r2SCAN+rVV10 predicts that CsNaGd2S4 (space group R-3m) (temperature: 300) (remark: without scattering by spins) has a phonon thermal conductivity κ_ph in the direction where it is highest, from the Boltzmann equation with r2SCAN at 300 K of 4.35 W m-1 K-1, an average lattice thermal conductivity κ_L at 300 K without isotope scattering (Boltzmann transport equation, r2SCAN) of 3.49 W m-1 K-1, a lattice thermal conductivity κ_a at 300 K from r2SCAN BTE calculations of 4.35 W m-1 K-1, a κ_L along b at 300 K (r2SCAN, phonon BTE) of 4.35 W m-1 K-1 and a κ_L,c(300 K) from DFT (r2SCAN) + phonon BTE of 1.67 W m-1 K-1.

r2SCAN meta-GGA predicts that Cu2InBSe4 (space group I-4) has a phonon thermal conductivity κ_ph in the direction where it is highest, from the Boltzmann equation with r2SCAN at 300 K of 3.34 W m-1 K-1.

r2SCAN+rVV10 predicts that NbTcS4 (space group Pm) (temperature: 300) has a phonon thermal conductivity κ_ph in the direction where it is highest, from the Boltzmann equation with r2SCAN at 300 K of 78.53 W m-1 K-1, an average lattice thermal conductivity κ_L at 300 K without isotope scattering (Boltzmann transport equation, r2SCAN) of 51.92 W m-1 K-1, a fractional four-phonon contribution to the inverse lifetime of heat-carrying phonons at 300 K from Boltzmann transport theory at the r2SCAN level of 2.5 %, a phonon mean free path at 50% cumulative lattice thermal conductivity at 300 K (BTE, r2SCAN) of 135.5 nm, a lattice thermal conductivity κ_a at 300 K from r2SCAN BTE calculations of 72.00 W m-1 K-1 and a κ_L along b at 300 K (r2SCAN, phonon BTE) of 78.53 W m-1 K-1.

r2SCAN meta-GGA predicts that CsBaVO4 (space group P2_12_12_1) (temperature: 300) has a phonon thermal conductivity κ_ph in the direction where it is highest, from the Boltzmann equation with r2SCAN at 300 K of 1.00 W m-1 K-1, an average lattice thermal conductivity κ_L at 300 K without isotope scattering (Boltzmann transport equation, r2SCAN) of 0.86 W m-1 K-1, a fractional four-phonon contribution to the inverse lifetime of heat-carrying phonons at 300 K from Boltzmann transport theory at the r2SCAN level of 15.7 %, a phonon mean free path at 50% cumulative lattice thermal conductivity at 300 K (BTE, r2SCAN) of 8.3 nm, a lattice thermal conductivity κ_a at 300 K from r2SCAN BTE calculations of 0.74 W m-1 K-1 and a κ_L along b at 300 K (r2SCAN, phonon BTE) of 1.00 W m-1 K-1.

r2SCAN meta-GGA predicts that pyrite-type GeN2 has a phonon thermal conductivity κ_ph in the direction where it is highest, from the Boltzmann equation with r2SCAN at 300 K of 77.24 W m-1 K-1 and a relative increase in r²SCAN κ_lat at T = 300 K on removing phonon-isotope scattering of 10.8 %.

When Be3Al2Si6O18 (P6/mcc) is measured, the thermal conductivity is 0.0431 W/(cm K) (beryl, single crystal, in the basal plane, 318.6 K, aquamarine variety). r2SCAN meta-GGA predicts that Be3Al2Si6O18 beryl (temperature: 300) has a phonon thermal conductivity κ_ph in the direction where it is highest, from the Boltzmann equation with r2SCAN at 300 K of 20.05 W m-1 K-1, an average lattice thermal conductivity κ_L at 300 K without isotope scattering (Boltzmann transport equation, r2SCAN) of 16.64 W m-1 K-1, a fractional four-phonon contribution to the inverse lifetime of heat-carrying phonons at 300 K from Boltzmann transport theory at the r2SCAN level of 5.7 %, a phonon mean free path at 50% cumulative lattice thermal conductivity at 300 K (BTE, r2SCAN) of 146.3 nm, a lattice thermal conductivity κ_a at 300 K from r2SCAN BTE calculations of 14.68 W m-1 K-1 and a κ_L along b at 300 K (r2SCAN, phonon BTE) of 14.68 W m-1 K-1.

r2SCAN meta-GGA gives tetragonal gamma-LiAlO2 a phonon thermal conductivity κ_ph in the direction where it is highest, from the Boltzmann equation with r2SCAN at 300 K of 21.31 W m-1 K-1.

r2SCAN meta-GGA gives calcite-type GaBO3 (temperature: 300) a phonon thermal conductivity κ_ph in the direction where it is highest, from the Boltzmann equation with r2SCAN at 300 K of 17.53 W m-1 K-1, an average lattice thermal conductivity κ_L at 300 K without isotope scattering (Boltzmann transport equation, r2SCAN) of 17.48 W m-1 K-1, a fractional four-phonon contribution to the inverse lifetime of heat-carrying phonons at 300 K from Boltzmann transport theory at the r2SCAN level of 2.8 %, a phonon mean free path at 50% cumulative lattice thermal conductivity at 300 K (BTE, r2SCAN) of 39.0 nm, a lattice thermal conductivity κ_a at 300 K from r2SCAN BTE calculations of 16.95 W m-1 K-1 and a κ_L along b at 300 K (r2SCAN, phonon BTE) of 16.95 W m-1 K-1.

r2SCAN meta-GGA gives RbK3Hg4Sb4Te10Se2 (space group Pm) (temperature: 300) a phonon thermal conductivity κ_ph in the direction where it is highest, from the Boltzmann equation with r2SCAN at 300 K of 0.28 W m-1 K-1, an average lattice thermal conductivity κ_L at 300 K without isotope scattering (Boltzmann transport equation, r2SCAN) of 0.24 W m-1 K-1, a fractional four-phonon contribution to the inverse lifetime of heat-carrying phonons at 300 K from Boltzmann transport theory at the r2SCAN level of 19.1 %, a phonon mean free path at 50% cumulative lattice thermal conductivity at 300 K (BTE, r2SCAN) of 15.7 nm, a lattice thermal conductivity κ_a at 300 K from r2SCAN BTE calculations of 0.20 W m-1 K-1 and a κ_L along b at 300 K (r2SCAN, phonon BTE) of 0.28 W m-1 K-1.

r2SCAN+rVV10 predicts that PtSiS (space group Pbca) has a phonon thermal conductivity κ_ph in the direction where it is highest, from the Boltzmann equation with r2SCAN at 300 K of 32.30 W m-1 K-1.

r2SCAN meta-GGA gives PdPo7O16 (space group P1) a phonon thermal conductivity κ_ph in the direction where it is highest, from the Boltzmann equation with r2SCAN at 300 K of 1.93 W m-1 K-1.

As measured, Ga2Te3 (sphalerite, F-43m) has a thermal conductivity of 0.469 W/(m K) (300 K, lattice part). r2SCAN+rVV10 predicts that Ga2Te3 (space group Cc) (temperature: 300) has a phonon thermal conductivity κ_ph in the direction where it is highest, from the Boltzmann equation with r2SCAN at 300 K of 3.89 W m-1 K-1, an average lattice thermal conductivity κ_L at 300 K without isotope scattering (Boltzmann transport equation, r2SCAN) of 3.36 W m-1 K-1, a fractional four-phonon contribution to the inverse lifetime of heat-carrying phonons at 300 K from Boltzmann transport theory at the r2SCAN level of 11.6 %, a phonon mean free path at 50% cumulative lattice thermal conductivity at 300 K (BTE, r2SCAN) of 70.4 nm, a lattice thermal conductivity κ_a at 300 K from r2SCAN BTE calculations of 3.55 W m-1 K-1 and a κ_L along b at 300 K (r2SCAN, phonon BTE) of 2.55 W m-1 K-1.